| Crystal | System | Theory | Remark | Result |
|---|---|---|---|---|
| OH-terminated α-cristobalite SiO₂(101) bearing 4.9 single Si–OH groups per square nanometer | C atom (in C6H8Ir; bonded to 2 H and 2 C; one of 2 alike) of the adsorbed product of the step O-H* + Ir(MeCp)(chd) → O-Ir(chd)* + MeCpH (chd = 1,3-cyclohexadiene), adsorbate coverage of 0.61 per nm² | PBEsol ΔSCF on r2SCAN+rVV10 geometries | not checked against measurements; the product may have lower forms | core-level C 1s binding-energy shift (relative to C bonded to 2 H and 2 C in gaseous Ir(MeCp)(chd)) 0.43 eV |
| monoclinic HfO₂(1̄11) fluorinated to 18.3 F atoms/nm² | C atom (bonded to 3 H and N; one of 2 alike) of intact adsorbed HNMe2, adsorbate coverage of 0.76 per nm² | HSE06 ΔSCF on r2SCAN+rVV10 geometries | not checked against measurements; the surface is metastable, as it has a lower form; a bond of the surface opens | C 1s binding-energy shift relative to gas-phase HNMe2 (C bonded to 3 H and N) 0.26 eV |